{"compound": "Cl4IRb5", "space_group": "I4/mmm", "method": "DFT-PBEsol", "calculated energy band gap [eV]": 4.0}